DFT results

NiAsO$_{4}$ [I4$_{1}$md, No. 109] | r2SCAN+U | computed direct band gap 0.45 eV | computed band gap with SOC 0.31 eV
Ba$_{2}$SiTe$_{4}$ [P2$_{1}$/m, No. 11] | hybrid DFT (HSE06) | computed direct band gap 1.83 eV
monoclinic perovskite ScBiO$_{3}$ | hybrid DFT (HSE06) | computed direct band gap 4.05 eV
BiAlTeCl4 [I-4] | hybrid DFT (HSE06) | computed direct band gap 2.87 eV